r2SCAN meta-GGA predicts that LiAlSnTa2WO12 in P-421m has a ρ_calc of 7.41 g/cm^3, an energy relative to competing phases of 23 meV/atom and a crystal binding energy relative to isolated atoms of 6.38 eV/atom.
r2SCAN meta-GGA gives the (11-20) surface of Pt8Pb in P-31m a work function Φ of 4.5 eV.
r2SCAN meta-GGA predicts that the Mn2NiPd5(221) surface in No. 65 has a surface formation energy of 1.5 J m⁻².
r²SCAN, with the LDA for the positron gives K2Li2BaNiAs2S2 in No. 51 a bulk positron lifetime of 224 ps.
r²SCAN+rVV10 predicts that GaAl3Sb4 in R3m has a formation energy per atom of -0.2 eV/atom.
r2SCAN meta-GGA predicts that the (01-12) surface of CaZrO3 in R3c has a surface formation energy of 1.4 J m⁻².
r²SCAN+rVV10 gives Sc4Ge7Cl in Cmcm an area-weighted mean surface energy from the Wulff construction of 0.77 J m⁻², an area fraction of the dominant facet family in the Wulff shape of 55 %, an equilibrium morphology flatness of 2.7, an elongation of the Wulff polyhedron of 1.08, a Wadell sphericity of the Wulff polyhedron of 0.78 and an E_f of a 5 nm nanoparticle of -0.670 eV/atom.
DFT (PBEsol) gives BaSc7Sb4S4 in No. 47 a formation energy per atom of -1.4 eV/atom.
r²SCAN+rVV10 gives In2(CN2)3 in P321 a formation energy per atom of -0.1 eV/atom.
r2SCAN meta-GGA predicts that Y3Ni2Sn3 in Cmcm has a ρ_calc of 6.96 g/cm^3, an energy relative to competing phases of 2 meV/atom, a crystal binding energy relative to isolated atoms of 4.67 eV/atom and a total density of states (TDOS) at E_F of 0.37 per eV per atom.
r2SCAN meta-GGA predicts that Heusler Pd2HfSn has a formation energy per atom of -0.7 eV/atom.
r²SCAN+U+rVV10 predicts that the Cu7Al2O10(001) surface in No. 2 has a surface formation energy of 1.1 J m⁻².
r2SCAN meta-GGA gives the La2Te3O12(010) surface in No. 15 an IP of 7.3 eV.
r²SCAN+rVV10 gives the VGa2Al(110) surface in No. 119 a work function Φ of 4.1 eV.
r2SCAN meta-GGA predicts that Mg2Cu3Be in No. 212 has a formation energy per atom of -0.1 eV/atom.
r²SCAN+rVV10 gives Sr9Bi2Te6 in No. 115 a magnetic moment of 0.0 μB per atom.